DFT results

crystal & space group & system & theory & result \\
\hline
Ta$_{2}$CrV$_{2}$N$_{5}$ & No. 156 & carbon-for-nitrogen substitution (site 4 of 5), x_C = 6.67% & PBEsol & density of states within about 0.4 eV of the Fermi level 0.354 states/eV per atom \\
Ba4Y2ScInSe10 & Cm & - & PBEsol & formation energy -1.8 eV/atom \\